{"compound": "MgCaK₂P₂", "space_group": "No. 72", "method": "r2SCAN+rVV10", "net moment [μB per atom]": 0.0}
{"compound": "V₂LiCsCl₆", "space_group": "No. 187", "method": "r2SCAN+rVV10", "net moment [μB per atom]": 0.0}
{"compound": "Ca2BN2Cl", "space_group": "C2/m", "method": "r²SCAN", "net moment [μB per atom]": 0.0}
{"compound": "BeNaP", "space_group": "No. 216", "method": "LAK", "net moment [μB per atom]": 0.0}